Simulation summary

r2SCAN on r2SCAN+rVV10 geometries predicts that a freestanding polar orthorhombic (Pmn2_1) HfO2 (101) slab with 6 cation layers (indexed using lattice constants 3.4 × 5.1 × 3.8 Å, F⁻ addition at the (+) surface and O-to-F exchange at the (−) surface, 1 of each per lateral cell of 26 Å²) (remark: not checked against measurements; includes the effect of the field from its faces' net charge; it may have no barrier to the lower form; only metastable) has a slab excess energy over the bulk crystal and isolated HF and H2O at 0 K, divided by the combined area of both faces of 1.220 J m⁻² and an E_form referenced to monoclinic P21/c bulk and free molecular HF and H2O at 0 K of 456.7 meV per cation.
PBEsol on r2SCAN+rVV10 geometries predicts that a polar o-phase (Pca21) Hf0.5Zr0.5O2 (111) film with 5 layers of metal ions and vacuum on both sides (polar axis along c, alternating Hf and Zr planes, 6 H2O adsorbed per 45 Å² surface cell on each side) (remark: not checked against measurements; includes the effect of the field from its faces' net charge) has a surface excess energy per unit area relative to the parent crystal and gaseous H2O at 0 K, averaged over both sides of -0.746 J m⁻² and an energy measured from the monoclinic (P21/c) bulk and a reservoir of free H2O at 0 K of -156.0 meV per cation.
LDA on r2SCAN+rVV10 geometries predicts that a t-ZrO2 (001) slab in vacuum (P42/nmc, 2 cation layers) (indexed with a = 3.6 Å, b = 3.6 Å, c = 5.2 Å, coverage of 2 H2O per 26 Å² on each surface) (remark: not checked against measurements; the film left that phase as it relaxed, and what it became depends on the search) has a surface excess energy per unit area relative to the parent crystal and gaseous H2O at 0 K, averaged over both sides of -0.643 J m⁻² and an energy measured from the monoclinic (P21/c) bulk and a reservoir of free H2O at 0 K of -464.0 meV per cation.